{"compound": "triclinic CuY2Ge4O12", "space_group": "P-1, #2", "method": "r2SCAN+U", "absolute difference between majority- and minority-spin VBM energies [eV]": 0.16, "fully spin-polarised energy range at the bottom of the conduction band [eV]": 1.16}
{"compound": "triclinic MnCoTl2Cl6", "space_group": "P-1, #2", "method": "r2SCAN+U", "absolute difference between majority- and minority-spin VBM energies [eV]": 0.20, "fully spin-polarised energy range at the bottom of the conduction band [eV]": 1.38}
{"compound": "cubic FeCo5S8", "space_group": "F-43m, #216", "method": "r2SCAN", "absolute difference between majority- and minority-spin VBM energies [eV]": 0.44, "fully spin-polarised energy range at the bottom of the conduction band [eV]": 0.03}
{"compound": "tetragonal AmBa2S6", "space_group": "P4_2/nmc, #137", "method": "r2SCAN+rVV10", "absolute difference between majority- and minority-spin VBM energies [eV]": 0.17, "fully spin-polarised energy range at the bottom of the conduction band [eV]": 1.26}
{"compound": "monoclinic VTi2Na3Se6", "space_group": "C2/m, #12", "method": "r2SCAN", "absolute difference between majority- and minority-spin VBM energies [eV]": 0.80, "fully spin-polarised energy range at the bottom of the conduction band [eV]": 0.20}
{"compound": "monoclinic Os2O3F7", "space_group": "P2_1/c, #14", "method": "r2SCAN+rVV10", "absolute difference between majority- and minority-spin VBM energies [eV]": 0.02, "fully spin-polarised energy range at the bottom of the conduction band [eV]": 0.05}
{"compound": "monoclinic AmRb2Br6", "space_group": "C2/m, #12", "method": "r2SCAN+rVV10", "absolute difference between majority- and minority-spin VBM energies [eV]": 0.37, "fully spin-polarised energy range at the bottom of the conduction band [eV]": 2.55}
{"compound": "Na2BaNpCl8", "space_group": "P2/m", "method": "r2SCAN+U", "absolute difference between majority- and minority-spin VBM energies [eV]": 0.00, "fully spin-polarised energy range at the bottom of the conduction band [eV]": 0.70}
{"compound": "monoclinic WSi2O6", "space_group": "C2/c, #15", "method": "r2SCAN+U", "absolute difference between majority- and minority-spin VBM energies [eV]": 2.34, "fully spin-polarised energy range at the bottom of the conduction band [eV]": 0.97}
{"compound": "cubic RuCeRbH6", "space_group": "F-43m, #216", "method": "r2SCAN", "absolute difference between majority- and minority-spin VBM energies [eV]": 0.49, "fully spin-polarised energy range at the bottom of the conduction band [eV]": 0.73}
{"compound": "monoclinic V3SI3Br4", "space_group": "Cm, #8", "method": "r2SCAN+U+rVV10", "absolute difference between majority- and minority-spin VBM energies [eV]": 0.12, "fully spin-polarised energy range at the bottom of the conduction band [eV]": 1.32}
{"compound": "monoclinic CuSO4·3H2O", "space_group": "Cc, #9", "method": "r2SCAN+U", "absolute difference between majority- and minority-spin VBM energies [eV]": 0.17, "fully spin-polarised energy range at the bottom of the conduction band [eV]": 3.02}